Computed values

Crystal; Symmetry; Case; Theory; Remark; Result
HfO2; Pca21, No. 29; vacancy–Al defect pair (V(O)–Al(Hf)), charge +2, spin 1/2, on the O site with 4 Hf at a mean 2.18 Å, about C1 symmetry, nucleus: Al with 6 O at 1.92 to 1.96 Å, part of the defect, 1.93 Å from the atom with the most spin; DFT-HSE06; "the electron may be partly the host's own; the isotropic part lacks core polarization"; "²⁷Al isotropic hyperfine coupling constant -26.8 MHz; ²⁷Al dipolar hyperfine coupling b (A∥ = a_iso + 2b) 0.97 MHz"
the reaction AlH(CH3)* → AlH* + CH3* on Al/Ru-terminated RuAl(110); -; -; harmonic transition-state theory on rev-vdW-DF2; this method missed its lab check on barriers; "log10(k1/s⁻¹), forward step, T = 200 °C -3.5; log10(k1/s⁻¹), forward step, T = 300 °C -0.8; log10(k1/s⁻¹), forward step, T = 400 °C 1.0; log10 of the backward rate constant in site⁻¹ s⁻¹ at 300 °C and unit coverages 5.5"
a single Fe adatom at a close-packed step of Nb(110); -; -; transition-state theory on PBEsol; "the same calculation in r2SCAN+rVV10 missed its lab check on barriers; the adatom is metastable, as it's lower once it enters or rearranges the surface; the prefactor is assumed, and may be tenfold off"; "push-out rate per path for descending the step at 25 °C 2.8e+08 s⁻¹; push-out rate per path for descending the step at 100 °C 1.7e+09 s⁻¹; push-out rate per path for descending the step at 250 °C 1.3e+10 s⁻¹; push-out rate per path for descending the step at 400 °C 3.9e+10 s⁻¹"
distorted cubic TaN(100) without adsorbates; -; "surface Ta atom (bonded to 5 N and H, and to C of the adsorbate; 0.7 Å below the adsorbate-free surface's top heavy atom; one of 2 alike) beside intact adsorbed InMe3, adsorption density 0.65 nm⁻²"; r2SCAN ΔSCF on r2SCAN+rVV10 geometries; "its lab check passed, but had no case like this; the thin slab distorts; the surface is metastable, as it has a lower form; the slab is probably too thin, so it may be 0.4 eV off; at best metastable, as a reacted form is lower"; "ΔEB(Ta 4f7/2) relative to the substrate line -0.05 eV; Ta 4f7/2 initial-state shift vs. the substrate line -0.12 eV; Ta 4f7/2 core-level shift from the substrate line (final-state part only) 0.07 eV"
the product complex of the gas-phase ligand exchange AlF3 + SiH(CH3)3 → AlHF2 + SiF(CH3)3; -; singlet; PBE0-D3(BJ)//ωB97X-D3(BJ); not checked against measurements; relative enthalpy ΔH at 298 K (isolated reactants taken as zero) -74.8 kJ/mol
CH3CH2I* → CH2CH2I* + H* on Cp-precovered Rh(111) (1.9 Cp/nm²); -; 1.57 nm² of surface per periodic cell; r2SCAN+rVV10//rev-vdW-DF2; "not checked against measurements; an adsorbed state may be short-lived; the slab's lower magnetic state isn't used"; reaction energy at infinite separation of the adsorbed species 0.05 eV
arsenic occupying an indium lattice site near the interface of HfO2 on In-terminated InAs(001); -; 3.5 Å into the InAs from interface 2, the lower cation-terminated (001) face of InAs against HfO2, at a site bonded to 4 As; DFT-HSE06; "one site in one model; this method missed its lab check"; U_eff = E(q+1) + E(q−1) − 2E(q) at q = +1 -0.13 eV
GaN; -; Sn–F defect pair (Sn(Ga)–F(N)), minimum-energy configuration at every charge state; DFT-r2SCAN; "the pair may not be bound; not checked against measurements"; "relaxation volume at charge +3, Fermi level at the top of the valence band 15.5 Å^3; trace of the relaxation volume tensor for q = +3, EF at the CBM 32.6 Å^3; gradient of formation energy against tensile biaxial strain, (001) plane, charge +3, p-type limit (EF at VBM) -428 meV/%; strain derivative of the defect formation energy under uniaxial tension along [100], charge state +3, Fermi level at the VBM -144 meV/%"